DFT results

When TiMo2Si3 (Amm2) (-1.5% uniaxial strain along [010]) is calculated with DFT (PBEsol), the frequency of the lowest Γ-point optical mode (negative values denote imaginary frequencies) is 97.15 cm^-1.
We ran rVV10 on Zr3SSe5 (P3m1) (at 2 GPa) and found that its frequency of the lowest Γ-point optical mode (negative values denote imaginary frequencies) is 27.71 cm^-1.
When Zn5MgO6 (P31m) is calculated with r2SCAN meta-GGA, the density is 5.216 g/cm3, the mean distance to the closest neighbouring atom is 1.970 Å, the lattice parameter a is 5.623 Å, the lattice parameter c is 5.200 Å, the average nearest-neighbor distance around Zn (CN = 4) is 1.978 Å and the average nearest-neighbor distance around Mg (CN = 4) is 1.962 Å.
When PdAl6Ge2 (P-62m) is calculated with r2SCAN meta-GGA, the electronic DOS in a window of about ±0.2 eV centered on the Fermi energy is 0.282 states/eV per atom.
We ran DFT (PBEsol) on Al2LaB2 (P-3m1) and found that its ρ(300 K) is 20 μΩ cm.
We ran HSE06 hybrid DFT on ZnPtSr2 (R3m) and found that its V/N is 34 Å^3/atom.
We ran HSE06 hybrid DFT on SnSiC2 (Cm) (remark: doubtful) and found that its theoretical bandgap energy is 0.6 eV.
When LiThNSe (R-3m) is calculated with r2SCAN+SOC, the V/N is 19 Å^3/atom.